First-principles data

AlSbFe₂O₆ (R3)
functional: PBEsol
E_form: -1.66 eV/atom

TiHf2NbO8 (Cmm2)
functional: LDA
unit-cell edge length a: 6.650 Å
cell parameter along the b axis: 6.697 Å
lattice parameter c: 6.182 Å
density: 7.548 g/cm³
mean nearest-neighbour (NN) spacing: 1.994 Å

CuNa₄O₃ (Cc)
functional: PBEsol
E_form: -1.08 eV/atom

Zr₂HfCN₂ (Immm)
functional: PBEsol
remark: doubtful: it includes the strain energy of another functional's geometry
E_form: -1.68 eV/atom

Al₃InO₆ (Cm), +1% (001) biaxial strain, out-of-plane dimension fixed
functional: HSE06@PBE
calculated min. direct gap: 4.883 eV

potassium tetrasilicate (P1̄), -2.4% strain applied along the [100] axis
functional: MACE-MPA-0 (machine-learned potential)
total energy per atom referenced to zero strain: 1.764 meV atom⁻¹
axial stress under uniaxial loading (tensile positive): -1.437 GPa

Au₃IrTi₄ (P4/mmm)
functional: MACE-MPA-0 (machine-learned potential)
E_form: -0.43 eV/atom

ScTaO4 (Pc), at 6 GPa
functional: PBEsol
εs: 20.7

rutile-type ZrO2 (P42/mnm)
functional: PBE
mh* (harmonic average over directions): 2.012 m_0

Zn₅Pt₃ (Pmm2)
functional: MACE-MPA-0 (machine-learned potential)
lowest ω_opt(Γ) (< 0 if imaginary): 59.92 cm-1

BaSrHfZrO6 (P42/m)
functional: HSE06
calculated min. direct gap: 5.284 eV

FeGeSiO6 (P2)
functional: PBEsol
magnetization M: 0.44 μ_B/atom

Hg₄CuCo (P6₂22)
functional: PBE
highest spin moment of any atom: 1.150 μB

Hf₂PbBaO₆ (P4/mmm), pressurized to 2.5 GPa
functional: r²SCAN+rVV10
effective mass of electrons: 0.80 m_0

indium(II) selenide, ultrathin sheet, uniaxial strain of +0.8% in the sheet plane, transverse to the shortest primitive vector
functional: PBE
mean nearest-neighbour (NN) spacing: 2.685 Å
z_max − z_min of the atomic positions: 5.363 Å
smallest first-neighbour distance of selenium: 2.685 Å
maximum distance from Se to its first-shell neighbors: 2.689 Å
in-plane strain perpendicular to the loading direction: -0.210 %

wurtzite gallium(III) nitride
functional: optB88-vdW
bulk modulus K: 170 GPa
experiment: bulk modulus 193 GPa (hexagonal, isotropic Voigt average from measured single-crystal stiffnesses)

SrFeCO2 (P4/mmm), +1.5% uniaxial strain along [001]
functional: PBE
magnetization M: 0.34 μ_B/atom

In₅PAs₄ (R3m), +2.25% shear deformation between [112̄0] and [11̄00]
functional: PBE+D4
total energy per atom referenced to zero strain: 1.241 meV atom⁻¹
tangential stress: 0.652 GPa

HfMgSi₂O₇ (C2), -1.5% strain applied along the [010] axis
functional: PBE
total energy per atom referenced to zero strain: 1.441 meV atom⁻¹
axial stress under uniaxial loading (tensile positive): -2.444 GPa

MnIrO₄ (Cmmm)
functional: WC
remark: not the ground state; doubtful: it includes the strain energy of another functional's geometry
E_form: -1.28 eV/atom

tetragonal SiS2 (I-42d), +1.6% biaxial strain in the (001) plane, other dimensions held
functional: GW (G0W0 from PBE)
calculated electronic band gap: 4.77 eV

BiPt₆Sb (I4mm)
functional: PBE
calculated electronic band gap: 0.00 eV

Ru5Cu2Al3 (P2/m)
functional: PBEsol
unit-cell edge length a: 6.603 Å
cell parameter along the b axis: 2.961 Å
lattice parameter c: 6.618 Å
density: 9.155 g/cm³
mean nearest-neighbour (NN) spacing: 2.547 Å
lattice angle β of the conventional cell: 90.12 deg

SnZrMg₂O₆ (P4/mmm)
functional: r2SCAN
effective mass of electrons: 0.31 m_0

GeSi2N4 (Imma), -2.4% biaxial strain in the (001) plane, other dimensions held
functional: PBE
mean nearest-neighbour (NN) spacing: 1.808 Å
smallest first-neighbour distance of nitrogen: 1.758 Å
maximum distance from N to its first-shell neighbors: 1.984 Å

GaAuTe₂ (R3̄m)
functional: PET-OMAD-S (machine-learned potential)
lowest ω_opt(Γ) (< 0 if imaginary): 61.31 cm-1

ZnTe (P63mc)
functional: HSEsol
calculated min. direct gap: 2.156 eV
experiment: ZnTe (F-43m): band gap 2.28 eV (298 K)

Nb₃HfO₈ (C222)
functional: r2SCAN
volume: 12.5 Å³ per atom

Mo₃WS₈ (Pmm2), biaxial ε∥ = +3%, (010) plane
functional: r²SCAN+rVV10
mh* (harmonic average over directions): 0.626 m_0
total energy per atom referenced to zero strain: 27.62 meV atom⁻¹
average in-plane normal stress (+ tensile, − compressive): 7.959 GPa

Zn₅S₃SeTe (Imm2), biaxial ε∥ = -1.5%, (001) plane
functional: r2SCAN
calculated min. direct gap: 1.641 eV

Ge2SeTe, sheet, -2% uniaxial strain in its plane, at right angles to a shortest lattice vector
functional: rev-vdW-DF2
mh* (harmonic average over directions): 0.113 m_0
total energy per atom referenced to zero strain: 1.274 meV atom⁻¹
in-plane uniaxial stress (+ tensile, − compressive): -0.997 N/m

hafnium(IV) selenide, ultrathin sheet, uniaxial strain of +0.8% in the sheet plane, transverse to the shortest primitive vector
functional: PBEsol
electron affinity χ: 5.03 eV